DFT results

| Formula | Symmetry | System | Functional | Remark | Result |
|---|---|---|---|---|---|
| an isolated pair of neutral C and Mg atoms | - | lowest electronic state found, head-on collision, by centre-of-mass energy | scalar-relativistic Hartree-Fock | not checked against measurements | minimum interatomic separation R<sub>min</sub> in a collision at 1000 eV 0.271 Å; minimum interatomic separation R<sub>min</sub> in a collision at 3000 eV 0.147 Å |
| hydroxylated MgO(111), with 13.1 bridging OH per nm² | - | etch step *Mg + *OH + HCl(g) → *Mg-Cl + H2O(g) (HCl turning OH into H2O), cell area 0.91 nm² | r2SCAN+rVV10 | not checked against measurements; a barrierless path may exist; a higher saddle may lie on the way; the saddle covers only a later part of the step; the saddle may be that of another motion | kinetic barrier from the starting point of the reaction pathway 0.98 eV; saddle-point energy relative to the separated-reactant asymptote -0.12 eV; max(E<sub>later</sub> − E<sub>earlier</sub>) over all pairs of states on the reaction pathway, desorption included 0.98 eV |
| gas-phase reaction HfF3 → HfF2 + F | - | - | a collision-limit estimate on r2SCAN-D4//PBE0-D3(BJ) | not checked against measurements | upper limit of log10 k∞ (k∞ in s⁻¹) at 200 °C -57.6; upper limit of log10 k∞ (k∞ in s⁻¹) at 300 °C -44.6; upper limit of log10 k∞ (k∞ in s⁻¹) at 400 °C -35.5 |
| MnP-type RhSb | - | structure optimized with r2SCAN, axes chosen so that c > a > b | r2SCAN+SOC | - | G/A (ballistic) across (001) 0.343 ×10¹⁵ S/m²; G/A (ballistic) across (100) 0.318 ×10¹⁵ S/m²; G/A (ballistic) across (010) 0.346 ×10¹⁵ S/m²; G/A (ballistic) across (110) 0.349 ×10¹⁵ S/m²; G/A (ballistic) across (101) 0.350 ×10¹⁵ S/m²; G/A (ballistic) across (011) 0.356 ×10¹⁵ S/m² |
| reaction Ir(acac)(CO)2* → Ir(acac)(CO)* + CO* on Si-terminated IrSi(011) (axes b < a < c) | - | acac: acetylacetonate | RPBE//rev-vdW-DF2 | this method puts whole depositions too far uphill | surface reaction energy ΔE, each adsorbate in its own cell -0.73 eV |
| S–Cs pair (neutral atoms, isolated) | - | state: lowest found, ratio: interaction energy / unscreened nuclear repulsion energy | scalar-relativistic r2SCAN | not checked against measurements | screening function at an interatomic distance of 2 Å 0.000191; screening function at an interatomic distance of 2.2 Å -0.000187; screening function at an interatomic distance of 2.4 Å -0.000420 |
| amorphous Al2O3 with 7.2 F per nm² | - | N atom (bonded to H and 2 C, and to Al of the surface) of intact adsorbed HNMe2, coverage 0.90 per nm² | PBEsol ΔSCF on r2SCAN+rVV10 geometries | not checked against measurements; one small patch, and a learned potential made the glass; the surface is metastable, as it has a lower form | core-level N 1s binding-energy shift (relative to N bonded to H and 2 C in gaseous HNMe2) 2.31 eV |
| alpha-quartz silica | P3<sub>2</sub>21, No. 154 | Ga–C defect pair (Ga<sub>Si</sub>–C<sub>Si</sub>), charge -1, C1 symmetry, local vibrational mode: the 2nd highest of 5, in a phonon gap | r2SCAN | its lab check passed, but had no case like this | harmonic isotope shift ν(¹³C) − ν(¹²C) for substitution of the defect C atom -12.4 cm⁻¹ |
| Ru in place of one Cu atom in the top plane of the Cu(100) surface | - | - | BEEF-vdW on rescaled rev-vdW-DF2 geometries | the same calculation in rev-vdW-DF2 missed its lab check on pure metals | reaction energy ΔE for host + Ru(s) → Ru-substituted host + Cu(s) 1.72 eV; segregation energy ΔE<sub>seg</sub> referenced to a like site 5.4 Å beneath the surface (negative values favour this site) 0.81 eV |
| InGaZnO<sub>4</sub> in a low-density amorphous state at 5.24 g/cm³ | - | In atom (bonded to 5 O; 3.74 Å from the defect) at an O vacancy holding two H (charge +2; as one H on metal and a hydroxyl; the missing O was bonded to 2 Ga and 1 Zn; nearest metals Ga at 1.7 Å, Ga at 1.9 Å, In at 4.0 Å, Ga at 4.0 Å and Zn at 4.2 Å) | r2SCAN | such values missed their lab check, which had only other elements; a learned potential made the glass | ¹¹⁵In nuclear quadrupole coupling constant (C_Q) 141 MHz; asymmetry parameter η of the electric field gradient tensor 0.22 |
| initially bare monoclinic HfO2(-111), after adsorbing 3.1 HF per nm² | - | 1.31 nm² cell | rev-vdW-DF2//r2SCAN+rVV10 | a rebuilt layer, which a real surface needn't reach | ΔV<sub>vac</sub> relative to the unmodified surface, referenced to the bulk-like potential in the slab interior 0.32 eV |
| an antiparallel bilayer of ZrSe2 on GaSe sliding from AbbA BaC to AbbA CbA stacking | - | sites lettered from the bottom, anions in capitals, strained to a common lattice | rev-vdW-DF2 | not checked against measurements | a 3.776 Å; change in the electrostatic potential discontinuity, top-side minus bottom-side vacuum -56.6 mV; switchable 2D polarization (half the absolute change in out-of-plane dipole moment per unit area) 0.251 pC/m |
| Mg/Ti co-substituted wurtzite Al<sub>0.67</sub>Sc<sub>0.33</sub>N with cation-site fractions of 4.17% Mg and 4.17% Ti | - | stress-free, Al<sub>28</sub>Sc<sub>16</sub>Ti<sub>2</sub>Mg<sub>2</sub>N<sub>48</sub> SQS supercell, one configuration, monodomain | PBEsol | the same calculation in r2SCAN+rVV10 missed its lab check | d33 42.8 pm/V; d31 -14.9 pm/V; d15 -2.3 pm/V; film piezoelectric modulus d33,f under substrate clamping, along c 18.27 pm/V |
| gaseous SrCp⁻ | - | singlet, anion of: (cyclopentadienyl)strontium | ωB97X-D3(BJ) | - | Sr partial atomic charge (Hirshfeld) -0.38 e; cyclopentadienyl Hirshfeld charge q(Cp) -0.62 e |
| hydroxylated monoclinic ZrO<sub>2</sub> (-111) surface with a bridging OH density of 4.5 nm⁻² | - | dimethylbis(methylcyclopentadienyl)hafnium adsorbed, surface cell area 1.33 nm² | r2SCAN+rVV10 | not checked against measurements | adsorption energy for molecular (undissociated) adsorption, negative if favorable -1.12 eV |
| a-In–Ga–Zn–O with cation ratio In:Ga:Zn = 2:1:1 | - | O atom (bonded to 2 In and 1 Zn at 2.06 to 2.18 Å), pristine, quenched model 2 | r2SCAN with semicore states | such values missed their lab check; a learned potential made the glass | ¹⁷O quadrupole coupling constant (C_Q) 2.10 MHz |
| gaseous bis(tert-butylimido)bis(dimethylamido)molybdenum (Mo(NtBu)2(NMe2)2) | - | N atom (bonded to C and Mo; one of 2 alike), isolated molecule | r2SCAN ΔSCF on r2SCAN+rVV10 geometries | its lab check passed, but lacked some of these elements | N 1s photoelectron peak position on a vacuum-referenced binding-energy scale calibrated with one experimental line 402.07 eV; E<sub>B</sub>(N 1s) − E<sub>B</sub>(N 1s of N bonded to 3 H in gas-phase NH<sub>3</sub>) -3.45 eV; N 1s binding-energy shift excluding final-state relaxation, relative to N coordinated to 3 H in gaseous NH<sub>3</sub> -0.23 eV; N 1s final-state shift (screening part only) vs. N bonded to 3 H in NH<sub>3</sub>(g) -3.22 eV |
| Ru(CH<sub>2</sub>CHCCH<sub>2</sub>)(ads) → Ru(ads) + CH<sub>2</sub>CHCCH<sub>2</sub>(ads) on Ru(10-15) | - | - | harmonic transition-state theory on rev-vdW-DF2 | this method missed its lab check on barriers | base-10 logarithm of the forward reaction rate constant in s⁻¹ at 200 °C 3.8; base-10 logarithm of the forward reaction rate constant in s⁻¹ at 300 °C 5.4; base-10 logarithm of the forward reaction rate constant in s⁻¹ at 400 °C 6.6; log10 k<sub>b</sub> (s⁻¹ per site, unit coverages) at 300 °C 5.3 |
| gas-phase dissociative electron attachment e⁻ + Al(vinyl)Cl → Al(vinyl)⁻ + Cl | - | - | B2GP-PLYP-D3(BJ)//ωB97X-D3(BJ) | not checked against measurements | thermochemical threshold E<sub>th</sub>(0 K) 3.51 eV |
| one Al atom on free-standing monolayer 1H-MoS2 with two neighbouring S vacancies in the upper face | - | where it lands from above, in a periodic sheet of 79 atoms | HSE06+rVV10 on r2SCAN+rVV10 geometries | - | E<sub>HOMO</sub> − E<sub>vac</sub> (atom side) -5.59 eV; E<sub>LUMO</sub> vs. vacuum level on the side with the atom -4.79 eV |
| O at the Mo/α-Al<sub>2</sub>O<sub>3</sub> coincidence phase boundary, (110) plane of Mo against the Al-terminated (0001) plane of α-Al<sub>2</sub>O<sub>3</sub> | - | one impurity atom per 0.77 nm², near-coincidence match of 11:4 surface cells, in-plane rotation 7.1°, misfit accommodated by straining Al<sub>2</sub>O<sub>3</sub> 2.4% and -3.9% | r2SCAN | not checked against measurements; an idealized interface, with no sites tried inside the Al2O3; the cell's two interfaces act on each other across the thin layer | surface segregation energy of an interstitial solute from bulk Mo onto the Al<sub>2</sub>O<sub>3</sub> fracture surface (< 0 when bound) 1.00 eV |
| cubic nickel monoaluminide | Pm-3m, No. 221 | step running along the [001] direction on the (110) facet, non-reconstructed, one atomic layer in height | RPBE on rescaled PBEsol geometries | the same calculation in r2SCAN+rVV10 missed its lab check | isolated-step energy per unit length (extrapolated from terrace widths of 6.1 to 14.2 Å) 103.0 meV/Å |
| the CsCl-type RuAl(110) / 11 atomic planes of N-terminated rock-salt TiN(111) / CsCl-type RuAl(110) junction | - | listed from the bottom up, matched at 6:10:6 surface cells, strained by up to 1.6%, each crystal's close-packed rows turned from the last one's by 19° then 19° | r2SCAN | an idealized interface | net Bader charge per unit area of the lower RuAl 8.1 e/nm²; areal Bader charge density of the TiN -16.0 e/nm²; Bader-partitioned net charge per unit area of the upper RuAl 7.9 e/nm² |
| gaseous MoCl2(OEt)⁺ | - | triplet, cation of: dichloro(ethoxo)molybdenum | PBE0-D3(BJ)//ωB97X-D3(BJ) | the singlet is spin-contaminated, so the true gap is probably about twice this | singlet–triplet electronic energy gap (E<sub>S</sub> − E<sub>T</sub>) 0.28 eV |
| one Ni atom on a perfect, vacancy-free 1H-WS<sub>2</sub> ML sheet (freestanding) | - | - | HSE06+rVV10 on r2SCAN+rVV10 geometries | the same calculation in r2SCAN+rVV10 missed its lab check | −ΔE<sub>ads</sub> at the most stable site, relative to the free atom 2.08 eV; penetration transition-state energy vs. free atom 1.76 eV |
| H interstitial near the nitrided SiO<sub>2</sub>/4H-SiC interface on the polar faces | - | 1.5 Å into the amorphous SiO2 from interface 1, the Si face, (0001), of 4H-SiC against nitrided SiO2, bonded to 1 C at charge +2, bonded to 1 C at charge -1 | HISS | one site in one model; shallow levels aren't counted; includes a wider rearrangement of the stack | stable charge state q at E<sub>F</sub> = E<sub>V</sub> (4H-SiC) 1 e; stable charge state at the CBM of 4H-SiC -1 e |
| AlMeCl2 adsorbed on bare RuAl(110) | - | coverage 1.00 × 10¹⁴ cm⁻², molecular state | vdW-DF2 | the same calculation in r2SCAN+rVV10 missed its lab check; counts from the monomer, though the vapour can be largely dimers; at best metastable, as a reacted form is lower in r2SCAN+rVV10 | binding energy to the surface (negative if bound) -1.31 eV |
| Li–Zr pair (neutral atoms, isolated) | - | unrestricted formalism, lowest electronic state obtained | scalar-relativistic MP2 | unlike r2SCAN's | net number of unpaired spins at a separation of 0.35 Å 1; net number of unpaired spins at a separation of 1.6 Å 1; net number of unpaired spins at a separation of 1.8 Å 1; net number of unpaired spins at a separation of 2 Å 3 |
| the transition state of the gas-phase ligand exchange SiCl4 + SiH2I2 → SiCl3I + SiH2ClI | - | singlet path | ωB97X-D3(BJ) | - | magnitude of the imaginary wavenumber 129 cm⁻¹; sum of Hirshfeld charges on the atoms of the first reactant -0.18 e |
| few-layer WS<sub>2</sub> (N = 4) with AbA BaB AbA BaB stacking order | - | stacking sequence read from the bottom up, capital letters denote anions | r2SCAN+rVV10 | not checked against measurements | CBM weight on layer 1 from the bottom 14 %; CBM weight on layer 2 from the bottom 36 %; CBM weight on layer 3 from the bottom 36 %; CBM weight on layer 4 from the bottom 14 % |
| L12 AlPt<sub>3</sub> | - | r2SCAN-relaxed structure | PBEsol + Boltzmann transport with a constant mean free path | not checked against measurements; the lattice has imaginary phonons at 295 K in one or more functionals | transverse orbital magnetoresistance ratio averaged over three axes for field times mean free path of 100 T nm 0.71 %; transverse orbital magnetoresistance ratio averaged over three axes for field times mean free path of 1000 T nm 30 %; longitudinal orbital magnetoresistance Δρ/ρ at Bℓ = 100 T nm, averaged over three axes 0.53 %; longitudinal orbital magnetoresistance Δρ/ρ at Bℓ = 1000 T nm, averaged over three axes 22 % |
| tetragonal ditantalum silicide | I4/mcm, No. 140 | Cl on the Si site (Cl<sub>Si</sub>) | PBEsol | not checked against measurements | defect formation energy relative to the lowest-energy Cl site at the Ta-rich limit where a native defect becomes spontaneous 0.00 eV; defect formation energy relative to the lowest-energy Cl site at the Si-rich limit where a native defect becomes spontaneous 2.72 eV; ΔE<sub>f</sub> relative to the most stable Cl site (midpoint chemical potentials) 0.00 eV |